Computed values

Calculations on ε-Ti₂N (110) (3.5 Å thick film) with PBEsol yield a surface energy of 2.61 J/m².

With PBEsol, we obtain for the (010) surface of GaAl2As2Sb (Imm2) (18.5 Å film) a surface energy of 0.83 J/m².

Calculations on Ge1 Pt2 Sr1 (112̄0) (P6₃/mmc) (10.8 Å thick film) with HSE06 (remark: doubtful: it includes the strain energy of another functional's geometry) yield a surface energy of 0.98 J/m².

Calculations on Au1 Ca1 Sc1 Te3 (110) (P2₁/m) (10.9 Å thick film) with PET-MAD-S 1.6 (machine-learned potential) yield a surface energy of 0.44 J/m².

Calculations on Se1 Sn1 Te1 (100) (C2/m) (17.5 Å thick film) with PBEsol yield a surface energy of 0.11 J/m².

With PBEsol, we obtain for Au1 Co1 Sn6 (112̄0) (R3̄) (12.6 Å thick film) a surface energy of 0.75 J/m².

With PET-OMat-S (machine-learned potential), we obtain for Ag1 Pt3 (112̄0) (R3̄m) (6.9 Å thick film) a surface energy of 1.61 J/m².

With PBEsol+D3(BJ), we obtain for the (110) surface of HgZnO2 (I-42d) (3.5 Å film) a surface energy of 1.02 J/m².

Calculations on Mn5 Mo1 V4 (110) (P4/mmm) (8.1 Å thick film) with r²SCAN+rVV10 (remark: doubtful: it includes the strain energy of another functional's geometry) yield a surface energy of 3.65 J/m².

Calculations on Cs2 F6 Pb1 (112̄0) (P3̄m1) (12.8 Å thick film) with HSE06 yield a surface energy of 0.23 J/m².

Calculations on Au2 Co1 Pd1 Sn4 (010) (C2/m) (6.2 Å thick film) with r²SCAN yield a surface energy of 0.96 J/m².

With PBEsol, we obtain for orthorhombic SrCuO₂ (100) (8.9 Å thick film) a surface energy of 1.02 J/m².

With r²SCAN+D4, we obtain for ordered NaCl₀.₈Br₀.₂ (110) (C2/m) (11.4 Å thick film) a surface energy of 0.48 J/m².

Calculations on B2 Ir1 Ni3 (001) (C2/m) (12.0 Å thick film) with PBEsol yield a surface energy of 2.43 J/m².

With HSE06, we obtain for As1 Ga3 N1 P1 (100) (Imm2) (3.7 Å thick film) a surface energy of 0.48 J/m².

Calculations on Pb4 Se2 Sn1 Te3 (010) (Imm2) (12.6 Å thick film) with PBEsol yield a surface energy of 0.18 J/m².